optPBE-vdW run on χ-WCo3 finished: net magnetic moment = 0.22 μB per atom
hybrid DFT (HSE06) run on MoP2 (space group Cmc2_1), substitutional cerium on the molybdenum site, 1 in 12 finished: density of states within about 0.4 eV of the Fermi level = 0.167 states/eV per atom
hybrid DFT (HSE06) run on Ta4GaTe2Se2S4 (space group Imm2) (remark: doubtful: the cell and its end members may not have kept one structure) finished: energy of mixing from Ta4GaTe4S4 and Ta4GaSe4S4 in the F-43m structure = -0.700 meV/atom
revTPSS run on CrSb3SeS7 (space group R3m) (remark: doubtful: it includes the strain energy of another functional's geometry) finished: formation energy = -0.31 eV per atom
r2SCAN+D3(BJ) run on InGa3B4As6Sb2 (space group P1) (remark: doubtful: it includes the strain energy of another functional's geometry) finished: formation energy = 0.02 eV per atom
DFT-PBEsol run on ordered Mg2In2.5Ga0.5, slab model of the (001) surface, about 14 Å thick (on the ordered crystal's own axes), with Pb for the outermost In finished: density of states within about 0.2 eV of the Fermi level = 0.450 states/eV per atom
DFT (r2SCAN) run on Mg3TiRh4 (space group P4/mmm), neutral rhodium vacancy, 32-atom cell finished: mean outward shift of the defect site's first shell of neighbours = -0.006 Å, largest shift of a host atom = 0.083 Å
PET-MAD-S 1.6 (machine-learned potential) run on ordered ZrRhSb0.75As0.25 (space group P-43m) finished: formation energy = -1.13 eV per atom